According to PBEsol, Ti2Ag in I4/mmm has a density of 6.811 g/cm³, a mean distance to the nearest neighbour of 2.806 Å, a lattice constant a of 2.892 Å, a lattice constant c of 11.87 Å and a mean distance from the Ag site to its 12 nearest neighbours of 2.888 Å. Experiment gives it a = 2.96, c = 11.85 Å (MoSi2 type (C11b), converted to the accepted unit cell).
At the PBEsol level, monoclinic InScSi2O7 in C2 shows a density of 4.197 g/cm³, a mean distance to the nearest neighbour of 1.720 Å, a lattice constant a of 6.571 Å, a lattice constant b of 8.582 Å, a lattice constant c of 4.717 Å and a β of the conventional cell of 102.7 °.
According to PBEsol, rhombohedral ordered GaP0.5As0.5 in R-3m has a density of 5.805 g/cm³, a mean distance to the nearest neighbour of 2.568 Å, a lattice constant a of 3.637 Å, a lattice constant c of 18.38 Å and a mean distance from the Ga site to its 6 nearest neighbours of 2.601 Å.
At the PBEsol level, tetragonal YGaN2 in P-4m2 shows a density of 5.360 g/cm³, a mean distance to the nearest neighbour of 2.065 Å, a lattice constant a of 3.459 Å, a lattice constant c of 4.832 Å and a mean distance from the Y site to its 4 nearest neighbours of 2.213 Å.